We ran LDA on S_Se^{0} (next to 4 Cd) in Cd2Zn6S5Se3 [P3m1] (48-atom cell, from the pure elements) (remark: doubtful: it includes the strain energy of another functional's geometry) and found that its energy of formation is -0.60 eV.
We ran MACE-MPA-0+D3(BJ) (machine-learned potential) on a 2D form of ordered In0.5Ga0.5Se [C2/m] (1 layer) and found that its ΔEf is -0.48 eV/atom.
We ran SevenNet-l3i5 (machine-learned potential) on calcium vanadium oxide (Ca3V2O8) [R-3m] and found that its volume is 13.4 Å³/atom.
We ran DD-RSH-CAM on Cd3Zn3S2Se4 [P3m1] and found that its calculated largest spacing between adjacent energy levels near the Fermi level is 2.246 eV and its calculated gap between the highest occupied and lowest unoccupied levels is 2.246 eV.
When Sb substituting for S (site 7 of 7) in Nb2W2S7Se [P3m1] (4.76% Sb) is calculated with r2SCAN+rVV10, the mean density of states in a window of roughly ±0.4 eV centred on EF is 0.363 states/eV per atom.
When the (110) facet of Hf5Rh4Zn intermetallic [P4/mmm] (9.3 Å film) is calculated with HSE06 (remark: doubtful: it includes the strain energy of another functional's geometry), the surface energy per unit area is 1.55 J/m^2.
We ran TPSS on a 2D form of Sn3TeSeS4 (remark: doubtful) and found that its IP is 6.11 eV.
We ran r2SCAN on N substituting for O (2-fold site) in NaBiHf2O6 [R3] (1 in 18) and found that its total spin magnetic moment of the cell is 1 μB and its largest atomic spin magnetic moment is 0.474 μB.
When the (010) facet of zirconium titanium germanide (Zr2Ti3Ge4) [P21/c] (10.3 Å film) is calculated with LDA, the mean density of states in a window of roughly ±0.2 eV centred on EF is 0.817 states/eV per atom.
We ran PBEsol on SrNiAl2 intermetallic [R-3m] and found that its ΔEf is -0.34 eV/atom.
We ran HSE06 on the (110) facet of cobalt gallium germanide (Co2GaGe) [Fm-3m] (6.1 Å film) and found that its mean density of states in a window of roughly ±0.2 eV centred on EF is 0.233 states/eV per atom, its spin polarization P close to the Fermi level is -5.65 % and its largest atomic spin magnetic moment is 1.472 μB.
When a neutral Sn interstitial in BaCuSn [P-6m2] (24-atom cell, from the pure elements) is calculated with PET-OMat-S (machine-learned potential), the energy of formation is 0.10 eV.